Simulation summary

compound & space group & theory & remark & mean atomic volume [A^3/atom] \\
\hline
HfFe$_2$PbO$_6$ & #31 & r²SCAN & not the ground state & 12 \\